First-principles data

Cs2ScAlF4Cl4 [I4/mmm] / LDA (remark: doubtful: it includes the strain energy of another functional's geometry) / formation enthalpy -3.1 eV per atom
InPdSn$_{4}$ [P4/mmm] / PET-OMAD-S (machine-learned potential) / formation enthalpy -0.2 eV per atom
Mn$_{6}$N [P-31m] / RPA@PBEsol (remark: doubtful: it includes the strain energy of another functional's geometry) / formation enthalpy -0.1 eV per atom
FO$_{3}$ScSr$_{2}$ [P4/nmm] / optPBE-vdW (remark: doubtful: it includes the strain energy of another functional's geometry) / formation enthalpy -3.5 eV per atom